- a-InZnO (In:Zn = 5:1), In atom (bonded to 6 O at 2.12 to 2.59 Å), sample 5, generated by quenching, no defect introduced: LAK on r2SCAN geometries (remark: such values missed their lab check, which had only other elements; a learned potential made the glass) ¹¹⁵In quadrupole coupling C_Q (eQV_zz/h) 148 MHz
- a-InGaZnO (In:Ga:Zn = 3:2:1), In atom (bonded to 6 O; to 5 O without the defect; 2.86 Å from the defect) at interstitial H (charge +1; as a hydroxyl; nearest metals Ga at 2.4 Å, Ga at 2.6 Å, Ga at 2.6 Å, In at 2.6 Å and In at 2.9 Å): r2SCAN (remark: such values missed their lab check, which had only other elements; a learned potential made the glass) ¹¹⁵In quadrupole coupling C_Q (eQV_zz/h) 191 MHz, electric field gradient asymmetry parameter 0.51
- amorphous In-Ga-Zn oxide (In:Ga:Zn = 2:1:3), In atom (bonded to 5 O; 3.26 Å from the defect) at interstitial H (charge -1; as a hydroxyl; nearest metals Zn at 2.4 Å, Ga at 2.4 Å, In at 2.6 Å, In at 2.8 Å and Zn at 3.0 Å): HSE06 on r2SCAN geometries (remark: such values missed their lab check, which had only other elements; a learned potential made the glass; metals trap two of the electrons, and in HSE06 such forms are almost never as stable as charge +1) ¹¹⁵In quadrupole coupling C_Q (eQV_zz/h) 324 MHz
- a-InGaO (In:Ga = 2:1), In atom (bonded to 5 O; 2.90 Å from the defect) at interstitial H (charge -1; as a hydroxyl; nearest metals Ga at 2.5 Å, In at 2.5 Å, In at 2.9 Å, In at 2.9 Å and Ga at 2.9 Å): HSE06 on r2SCAN geometries (remark: such values missed their lab check, which had only other elements; a learned potential made the glass; metals trap two of the electrons, and in HSE06 such forms are almost never as stable as charge +1; includes a lasting rearrangement of the glass) ¹¹⁵In quadrupole coupling C_Q (eQV_zz/h) -156 MHz
- amorphous In-Ga-Zn oxide (In:Ga:Zn = 3:1:1), In atom (bonded to 6 O; 3.74 Å from the defect) at an O vacancy with one H 3.6 Å away (charge -1; as H on metal; the missing O was bonded to 3 In; the metals nearest to the vacant site are Ga at 1.7 Å, In at 1.7 Å, In at 2.3 Å, In at 3.1 Å and In at 3.1 Å): HSE06 on r2SCAN geometries (remark: such values missed their lab check, which had only other elements; a learned potential made the glass; it may ionize in a larger cell; metals trap two of the electrons, and in HSE06 such forms are almost never as stable as charge +1) ¹¹⁵In quadrupole coupling C_Q (eQV_zz/h) -225 MHz
- a-InZnO (In:Zn = 1:1), In atom (bonded to 5 O; 3.79 Å from the defect) at interstitial H (charge -1; as H on metal; nearest metals Zn at 1.6 Å, In at 2.0 Å, Zn at 2.4 Å, Zn at 2.7 Å and Zn at 3.1 Å): r2SCAN (remark: such values missed their lab check, which had only other elements; a learned potential made the glass; usually not the lowest form at this charge; includes a lasting rearrangement of the glass) ¹¹⁵In quadrupole coupling C_Q (eQV_zz/h) 177 MHz, electric field gradient asymmetry parameter 0.43
- a-InGaZnO (In:Ga:Zn = 5:1:3), In atom (with a share of the trapped electrons; neighbours O at 2.14, 2.26, 2.28, 2.34 and 2.39 Å; nearest metal In at 2.86 Å; 2.01 Å from the defect) at an O vacancy holding one H (charge -1; as H on metal; the missing O was bonded to 3 In and 1 Zn; nearest metals In at 2.0 Å, In at 2.0 Å, Zn at 2.3 Å, In at 2.5 Å and In at 3.7 Å): LAK on r2SCAN geometries (remark: such values missed their lab check, which had only other elements; a learned potential made the glass; it may ionize in a larger cell; metals trap two of the electrons, and in HSE06 such forms are almost never as stable as charge +1) ¹¹⁵In quadrupole coupling C_Q (eQV_zz/h) -251 MHz, electric field gradient asymmetry parameter 0.34
- amorphous In-Ga-Zn oxide (In:Ga:Zn = 10:1:1), In atom (bonded to 6 O; 3.69 Å from the defect) at an O vacancy with one H 3.1 Å away (charge -1; as H on metal; the missing O was bonded to 4 In; the metals nearest to the vacant site are In at 1.7 Å, In at 1.9 Å, In at 2.2 Å, In at 3.1 Å and In at 3.7 Å): HSE06 on r2SCAN geometries (remark: such values missed their lab check, which had only other elements; a learned potential made the glass; it may ionize in a larger cell; metals trap two of the electrons, and in HSE06 such forms are almost never as stable as charge +1) ¹¹⁵In quadrupole coupling C_Q (eQV_zz/h) 84 MHz
- a-InGaZnO (In:Ga:Zn = 4:1:1), In atom (bonded to 6 O at 2.11 to 2.54 Å), sample 7, generated by quenching, no defect introduced: r2SCAN with semicore states (remark: such values missed their lab check, which had only other elements; a learned potential made the glass) ¹¹⁵In quadrupole coupling C_Q (eQV_zz/h) 184 MHz
- a-InZnO (In:Zn = 2:1), In atom (bonded to 6 O; to 5 O without the defect; 2.54 Å from the defect) at two interstitial H from a split H2 (charge 0; as one H on metal and a hydroxyl; the metals nearest to either H are Zn at 1.6 Å, Zn at 2.4 Å, In at 2.5 Å, Zn at 2.6 Å and In at 2.7 Å): HSE06 on r2SCAN geometries (remark: such values missed their lab check, which had only other elements; a learned potential made the glass; the sign means little, as η is near 1) ¹¹⁵In quadrupole coupling C_Q (eQV_zz/h) 117 MHz
- a-InGaO (In:Ga = 3:1), In atom (bonded to 6 O; 2.73 Å from the defect) at an O vacancy holding two H (charge +2; as one H on metal and a hydroxyl; the missing O was bonded to 3 In and 1 Ga; nearest metals In at 2.1 Å, Ga at 2.2 Å, In at 2.2 Å, In at 2.5 Å and In at 3.4 Å): LAK on r2SCAN geometries (remark: such values missed their lab check, which had only other elements; a learned potential made the glass; the sign means little, as η is near 1) ¹¹⁵In quadrupole coupling C_Q (eQV_zz/h) 190 MHz
- a-InGaZnO (In:Ga:Zn = 2:3:1), In atom (bonded to 6 O; 2.62 Å from the defect) at interstitial H (charge +1; as a hydroxyl; nearest metals Ga at 2.3 Å, Ga at 2.6 Å, In at 2.6 Å, In at 3.0 Å and Ga at 3.0 Å): LAK on r2SCAN geometries (remark: such values missed their lab check, which had only other elements; a learned potential made the glass) ¹¹⁵In quadrupole coupling C_Q (eQV_zz/h) -331 MHz